Simulation summary

[r2SCAN] trigonal Mo3TiCN3 [P3m1], shear strain of +2.25% between the [1-100] and [0001] directions: mean nearest-neighbor separation = 2.144 Å, minimum distance from Mo to its nearest neighbors = 2.127 Å, d_max from Mo to its first coordination shell = 2.266 Å
[PBE] VMoS4 (vanadium molybdenum sulfide), two-dimensional crystal: mean nearest-neighbor separation = 2.378 Å, z_max − z_min of the atomic positions = 3.123 Å, unit-cell edge length a = 3.186 Å, b lattice parameter = 11.06 Å, ⟨d⟩ from the V site to its 6 NNs = 2.364 Å
[PBE] monoclinic NbAlO4, +4.5% (100) biaxial strain, out-of-plane dimension fixed: mean nearest-neighbor separation = 1.904 Å, minimum distance from Al to its nearest neighbors = 1.918 Å, d_max from Al to its first coordination shell = 2.033 Å
[PBEsol] WSeO6 [P4/nmm], on the lattice of WMoO6: mean nearest-neighbor separation = 1.748 Å, ⟨d⟩ from the Se site to its 5 NNs = 1.777 Å
[PBEsol] θ-CuAl2, +3% (001) biaxial strain, out-of-plane dimension fixed: mean nearest-neighbor separation = 2.557 Å, minimum distance from Al to its nearest neighbors = 2.624 Å, d_max from Al to its first coordination shell = 3.293 Å
[PBEsol] CrNiSb [P-62m], +1% biaxial strain in the (0001) plane, other dimensions held: mean nearest-neighbor separation = 2.567 Å, minimum distance from Sb to its nearest neighbors = 2.492 Å, d_max from Sb to its first coordination shell = 2.755 Å
[r2SCAN] cubic BaSe (barium selenide) [Fm-3m], keeping the BaS lattice: mean nearest-neighbor separation = 3.226 Å, ⟨d⟩ from the Se site to its 6 NNs = 3.226 Å
[PBE] rhombohedral LiScF4 (lithium scandium fluoride) [R-3m], shear strain of +1.5% between the [0001] and [1-100] directions: mean nearest-neighbor separation = 2.115 Å, minimum distance from F to its nearest neighbors = 1.992 Å, d_max from F to its first coordination shell = 2.608 Å
[rev-vdW-DF2] Sc3AlB2N6 [Amm2], on the lattice of Ga3AlB2N6: mean nearest-neighbor separation = 1.623 Å, ⟨d⟩ from the Sc site to its 3 NNs = 1.877 Å
[LDA] monoclinic ordered Mg0.375Cd0.625O [Pm], keeping the Mg3Zn5O8 lattice: mean nearest-neighbor separation = 1.982 Å, ⟨d⟩ from the Cd site to its 4 NNs = 2.141 Å
[PBE] ordered Hf0.75Ti0.25Se2, two-dimensional crystal, uniaxial strain of +1% in the sheet plane, transverse to the shortest primitive vector: mean nearest-neighbor separation = 2.639 Å, z_max − z_min of the atomic positions = 3.182 Å, minimum distance from Hf to its nearest neighbors = 2.684 Å, d_max from Hf to its first coordination shell = 2.694 Å, in-plane lateral strain = -0.190 %
[PBE] monoclinic InGaO3 (indium gallium oxide) [Cm], shear strain of +2.25% between the [010] and [100] directions: mean nearest-neighbor separation = 1.977 Å, minimum distance from Ga to its nearest neighbors = 1.898 Å, d_max from Ga to its first coordination shell = 2.125 Å
[PBEsol] rock salt SnAs [Fm-3m], shear strain of +1.2% between the [110] and [001] directions: mean nearest-neighbor separation = 2.859 Å, minimum distance from As to its nearest neighbors = 2.859 Å, d_max from As to its first coordination shell = 2.859 Å
[PBEsol] TiSSe, two-dimensional crystal, keeping the ZrSSe lattice: mean nearest-neighbor separation = 2.502 Å, z_max − z_min of the atomic positions = 2.942 Å, ⟨d⟩ from the Ti site to its 6 NNs = 2.527 Å
[PBEsol] tetragonal Pb2HfNbO6 (lead hafnium niobium oxide) [P4/mmm], +2.4% (110) biaxial strain, out-of-plane dimension fixed: mean nearest-neighbor separation = 2.221 Å, minimum distance from Nb to its nearest neighbors = 2.052 Å, d_max from Nb to its first coordination shell = 2.060 Å
[PBE] ordered In0.5Ga0.5Se, two-dimensional crystal, uniaxial strain of -1.6% in the sheet plane, transverse to the shortest primitive vector: mean nearest-neighbor separation = 2.579 Å, z_max − z_min of the atomic positions = 5.146 Å, minimum distance from In to its nearest neighbors = 2.634 Å, d_max from In to its first coordination shell = 2.643 Å, in-plane lateral strain = 0.440 %
[PBEsol] SiGe7 [P3m1], -4.5% uniaxial strain along [0001], other dimensions held: mean nearest-neighbor separation = 2.388 Å, minimum distance from Si to its nearest neighbors = 2.341 Å, d_max from Si to its first coordination shell = 2.403 Å
[rev-vdW-DF2] orthorhombic AuGaH4 (gold gallium hydride) [Cmmm], keeping the AuInH4 lattice: mean nearest-neighbor separation = 1.608 Å, ⟨d⟩ from the Ga site to its 2 NNs = 1.545 Å
[PBE] Cs6CdZnBr10 [I-42m], +3% biaxial strain in the (001) plane, other dimensions held: mean nearest-neighbor separation = 3.072 Å, minimum distance from Br to its nearest neighbors = 2.447 Å, d_max from Br to its first coordination shell = 4.670 Å
[PBEsol] W3Se5S, two-dimensional crystal, +2% equibiaxial in-plane strain: mean nearest-neighbor separation = 2.480 Å, z_max − z_min of the atomic positions = 3.353 Å, minimum distance from S to its nearest neighbors = 2.408 Å, d_max from S to its first coordination shell = 2.408 Å
[PBE+D3(BJ)] orthorhombic TaMo3S8 (tantalum molybdenum sulfide) [Imm2], uniaxially strained by +1% along [010], zero transverse strain: mean nearest-neighbor separation = 2.411 Å, minimum distance from Mo to its nearest neighbors = 2.408 Å, d_max from Mo to its first coordination shell = 2.412 Å
[PBE] tetragonal LaRu2As2 (lanthanum ruthenium arsenide) [I4/mmm], keeping the LaRu2Si2 lattice: mean nearest-neighbor separation = 2.603 Å, ⟨d⟩ from the As site to its 4 NNs = 2.437 Å
[PBEsol] PdNiGe2 [P21/m], +3% biaxial strain in the (001) plane, other dimensions held: mean nearest-neighbor separation = 2.423 Å, minimum distance from Ni to its nearest neighbors = 2.360 Å, d_max from Ni to its first coordination shell = 2.966 Å
[PBEsol] MgAgN [Pnma], +1.6% uniaxial strain along [100], other dimensions held: mean nearest-neighbor separation = 2.259 Å, minimum distance from Mg to its nearest neighbors = 2.228 Å, d_max from Mg to its first coordination shell = 2.240 Å
[PBEsol] orthorhombic ordered Sc0.6Al0.4N [Immm], shear strain of +3% between the [100] and [001] directions: mean nearest-neighbor separation = 2.074 Å, minimum distance from Sc to its nearest neighbors = 2.149 Å, d_max from Sc to its first coordination shell = 2.237 Å
[r2SCAN] cubic Ca2HfZrO6 (calcium hafnium zirconium oxide) [Fm-3m], keeping the Sr2HfZrO6 lattice: mean nearest-neighbor separation = 2.233 Å, ⟨d⟩ from the Ca site to its 12 NNs = 2.922 Å
[PBE] rhombohedral Ru3Nb2N5 (ruthenium niobium nitride) [R-3m], keeping the Ti3Nb2N5 lattice: mean nearest-neighbor separation = 2.085 Å, ⟨d⟩ from the Ru site to its 6 NNs = 2.139 Å
[PBE+D3(BJ)] ScAuH2F2 [R3m], on the lattice of LuAuH2F2: mean nearest-neighbor separation = 1.974 Å, ⟨d⟩ from the Sc site to its 7 NNs = 2.063 Å
[PBEsol] rhombohedral ordered Mg0.25Zn0.75O [R3m], uniaxially strained by -3% along [1-100], zero transverse strain: mean nearest-neighbor separation = 1.951 Å, minimum distance from Zn to its nearest neighbors = 1.954 Å, d_max from Zn to its first coordination shell = 1.963 Å
[rev-vdW-DF2] rhombohedral Sc4C2Ge [R3m], keeping the In4C2Ge lattice: mean nearest-neighbor separation = 2.417 Å, Sc-site bond distance averaged over the first neighbor shell = 2.478 Å
[PBEsol] tetragonal ordered Hf0.5Ti0.5O2 [P-421m], keeping the HfSnO4 lattice: mean nearest-neighbor separation = 1.982 Å, ⟨d⟩ from the Ti site to its 6 NNs = 2.035 Å
[PBEsol] monoclinic ordered Sn0.2Si0.8 [C2], keeping the GeSi4 lattice: mean nearest-neighbor separation = 2.329 Å, ⟨d⟩ from the Sn site to its 4 NNs = 2.505 Å